Simulation summary

Calculations on Zr(NMe2)4 adsorbed on bare monoclinic HfO2(001) (coverage 0.95 per nm², intact) with ωB97M-V//r²SCAN+rVV10 (remark: not checked against measurements; partly dissociated, with a bond stretched by over 18%; the clean slab may have lower forms) yield an adsorption energy (negative if bound) of -5.56 eV.
Calculations on the band of the antisymmetric C-H stretch of CH2 bonded to two C (one mode per cell) at the reacting site before the step O-H* + O-Ru(EtCp)* → (O)2Ru* + EtCpH (earlier: Ru(EtCp)(dmpd) binds at O-H and loses dmpd as Hdmpd; dmpd = 2,4-dimethylpentadienyl) on a-SiO2 terminated by OH at an areal density of 4.1 nm⁻² (1.5 nm² cell) with GGA-PBEsol (remark: one small patch, and a learned potential made the glass) yield a mean length of the stretching bonds of 1.106 Å.